Simulation summary

crystal	space group	system	method	remark	result	observed
In2Tl2Al3Sb7	R3m	-	PET-OMat-S (machine-learned potential)	-	c$_{44}$ 16.10 GPa; Poisson's ratio ν$_H$ in the Hill approximation 0.297; aggregate compressional wave velocity V$_P$ 3.419 km/s; isotropic aggregate V$_S$ 1.837 km/s; elastic-constant Debye temperature T$_D$ 187.9 K	-
PbBPO5	P3121	-	B3PW91	-	calculated E$_g$^dir 6.509 eV; median optical excitation energy 12.04 eV	-
Ti$_2$SiGe	C2/m	ε$_{biax}$ = +0.5% in the (100) plane	PBEsol	-	volume per atom 15.0 A^3/atom	-
C$_3$Br$_5$AuClN	P2$_1$/m	-	LDA	doubtful: it includes the strain energy of another functional's geometry	formation enthalpy 0.05 eV/atom	-
Pb$_5$CdSe$_3$Te$_3$	P3m1	-	r2SCAN	-	calculated band gap 0.86 eV	-
Al$_2$SnSi$_3$O$_{11}$	P1	-	rev-vdW-DF2	-	formation enthalpy -2.71 eV/atom	-
FeMn$_3$Pt$_3$	P1	-	PBEsol	-	volume per atom 13.3 A^3/atom	-
BaCdTiSe4	P21/m	-	HSE06	-	calculated E$_g$^dir 2.527 eV	-
K$_2$BaIrO$_4$	I$\bar{4}$m2	ε$_{biax}$ = -1% in the (001) plane	M06-SX	-	calculated band gap 2.91 eV	-
WPd$_6$Ga	P4/mmm	ε$_{biax}$ = +2% in the (100) plane	LDA (VWN)	-	calculated band gap 0.00 eV	-
Al$_2$NP	R3m	external pressure of 2 GPa	TM	-	volume per atom 14.6 A^3/atom	-
α-cristobalite SiO$_2$	P4$_1$2$_1$2	[001]–[110] shear strain: +3%	HSE06	-	calculated band gap 7.38 eV	unstrained SiO2 (quartz, P3121): band gap = 9.0 eV (approximate)